Calculated properties

BaTeSe3 in Pnma, (011) surface, ending in half a plane of Te over Se, from the bulk band edges by hybrid DFT (HSE06) -> ionization potential 5.70 eV
monoclinic ordered Hf0.5Zr0.5O2 in Pc, V(Zr)-Si(Hf), an ordered alloy by DFT (r2SCAN) (remark: Si_Hf–v_Zr can rearrange into a lower defect) -> metastable (2−/3−) triple acceptor level above the valence band 0.38 eV
triclinic SeS2(100) surface in P1, S-terminated, with 2 Se beneath, from the bulk band edges by r²SCAN+rVV10 -> ionization potential 5.78 eV
monoclinic iridium phosphide IrP2 in P21/c, V(P) center, site 4e at 0.34 0.62 0.13 by r²SCAN with HSE06 band edges (remark: further charges may be stable) -> number of unpaired electrons per defect of charge +1 0.00, number of unpaired electrons per defect of charge 0 1, number of unpaired electrons per defect of charge -1 2
hexagonal LaBr3(10-10) surface, Br-terminated, with Br and La beneath, from the bulk band edges by hybrid DFT (HSE06) -> ionization potential 7.88 eV
CdTe, He migration by the interstitial mechanism, zinc-blende, charge 0 by RPA+ on r²SCAN's orbitals (remark: this method missed its lab check) -> Em (3D) 0.40 eV
triclinic Ag2VO2(AsO4) in P-1, (001) face, terminated by half a layer of O, with Ag beneath, from the bulk band edges by hybrid DFT (HSE06) -> electron affinity χ 4.66 eV
tetragonal barium gadolinium oxide Ba3Gd2O7 in I4/mmm by DFT (r2SCAN) -> nearest-neighbour Gd–O distance 2.20 Å, nearest-neighbour Ba–O distance 2.54 Å
monoclinic calcium gallium phosphide Ca3Ga2P4 in C2/c, V(Ca) center, site 8f at 0.12 0.37 0.98, in the growth that favours it most by r²SCAN with HSE06 band edges -> formation energy with the Fermi level at midgap 0.87 eV
cubic yttrium copper antimonide Y3Cu3Sb4 in I-43d by r²SCAN with HSE06 band edges -> p-type pinning energy E_pin(p) − E_VBM -0.65 eV, n-type doping limit below the CBM -0.02 eV
monoclinic Ba2Ga2SiO7(001) surface in P21, BaO-terminated, with GaO beneath by DFT (r2SCAN) -> theoretical band gap at the surface 3.32 eV
monoclinic titanium sulfide Ti5S8 in C2/m by DFT (r2SCAN) -> nearest-neighbour Ti–S distance 2.38 Å
monoclinic potassium neodymium tungsten oxide KNdW2O8(110) surface in C2/m, O-terminated, with O and KNdO2 beneath by DFT (r2SCAN) -> surface formation energy 0.50 J/m^2
monoclinic calcium gallium niobium oxide Ca2GaNbO6(110) surface in C2/m, terminated by half a layer of Ga, with O beneath, from the bulk band edges by DFT (r2SCAN) -> electron affinity χ 1.91 eV
orthorhombic calcium zirconium oxide Ca3Zr2O7(311) surface in Cmcm, terminated by half a layer of O, with 2 Ca, half a layer of O and O beneath, from the bulk band edges by hybrid DFT (HSE06) -> electron affinity χ 1.21 eV
tetragonal AgGa2AsSe2 in I-4m2, V(Se) center by r²SCAN+rVV10 with HSE06 band edges -> emission bandwidth at room temperature for hole capture by a center of charge -1 0.24 eV
orthorhombic calcium tantalum nitride Ca2TaN3(010) surface in Cmc21, N-terminated, with Ca2Ta beneath, from the bulk band edges by DFT (r2SCAN) -> electron affinity χ 0.43 eV
tetragonal AgCuHgSiSe4 in I-4, Ag(Hg) center, in the growth that favours it most by r²SCAN with HSE06 band edges -> formation energy with the Fermi level at midgap 0.33 eV
RuAsSe in P21, Br on Se's site, site 2a at 0.35 0.88 0.88, in the growth that favours it most by r²SCAN with HSE06 band edges (remark: further charges may be stable) -> formation energy with the Fermi level at midgap 1.31 eV
orthorhombic niobium palladium selenide Nb2Pd3Se8 in Pbam, Pd(Nb) center by r²SCAN with HSE06 band edges -> (+/0) donor level above the valence band 0.18 eV, (+/0) donor level below the conduction band 0.83 eV, (0/−) acceptor level above the valence band 0.73 eV, (0/−) acceptor level below the conduction band 0.28 eV
monoclinic bismuth iridium oxide Bi2IrO6(100) surface in Pc, terminated by half a layer of O, with O, Ir, O, O and Bi beneath and, on the other side, terminated by half a layer of O, with Bi beneath by DFT (r2SCAN) -> average surface energy of the two slab faces 1.06 J/m^2, mean direction-averaged surface stress (tensile positive) -0.1 N/m
hcp Y(0001) surface, Y-terminated, with Y beneath by DFT (r2SCAN) -> site-projected magnetic moment of the outermost Y atoms 0.18 μ_B
orthorhombic praseodymium indium oxide PrInO3 in Pnma, Sn(In) center, in the growth that favours it most by r²SCAN with HSE06 band edges (remark: further charges may be stable) -> formation energy with the Fermi level at midgap -0.67 eV
AgPS in Pnma, (011) surface, ending in Ag over P by DFT (r2SCAN) -> surface formation energy 0.39 J/m^2